Q: What does r²SCAN molecular dynamics give for the recoil ejection of MoF from the surface of monolayer of MoS2, then modified (S replaced by F: 1.4 per nm²) (kick along the outward normal to the group MoF as a whole with ligands that it shared with its neighbours, which has 5 Mo-S and 2 F-Mo bonds to the surface and whose Mo lies 1.58 Å below the highest atom, 1.40 nm² cell at 0 K) (remark: not checked against measurements)?
A: The estimated outward kinetic energy of the ejected MoF after a recoil of 15.72 eV is 0.18 eV and the estimated outward kinetic energy of the ejected MoF after a recoil of 16.58 eV is 0.55 eV.